Computed values

amorphous tin gallium zinc oxide (Sn0.63Ga0.32Zn0.05O1.79) by r²SCAN+rVV10 (remark: a learned potential made the glass) → high-frequency relative permittivity (ε_∞) 4.16, total static dielectric constant 14.5
amorphous silicon magnesium oxide (Si0.53Mg0.47O1.53) by r²SCAN+rVV10 (remark: a learned potential made the glass) → high-frequency relative permittivity (ε_∞) 2.53, total static dielectric constant 6.81
amorphous Zr65Ti22Ta13 oxide by r²SCAN+rVV10 (remark: a learned potential made the glass) → high-frequency relative permittivity (ε_∞) 4.92, total static dielectric constant 25.6
amorphous niobium titanium oxide (Nb0.69Ti0.31O2.345) by r²SCAN+rVV10 (remark: a learned potential made the glass) → high-frequency relative permittivity (ε_∞) 4.84, total static dielectric constant 28.1